Formula	Case	Theory	Remark	net Co growth per cycle at 400 °C [atoms/nm²]	net Si growth per cycle at 400 °C [atoms/nm²]
Co(acac)2/purge/SiCl4/purge/H2/purge thermal ALD cycle for CoSi on CoSi(100) (Co/Si termination)	doses: 10 Pa for 2 s then 100 Pa for 10 s then 100 Pa for 10 s, with 5 s purges, acac: acetylacetonate	a mean-field microkinetic model on RPBE//rev-vdW-DF2 (worse than guessing on published processes)	this model missed its lab check; growth from the precursor alone may be false; the model has no sink for the precursor's carbon, so any that stays limits growth; some by-products' volatility is assumed; no growth of CoSi; that may be false, as this functional puts deposition too far uphill	0.00	0.00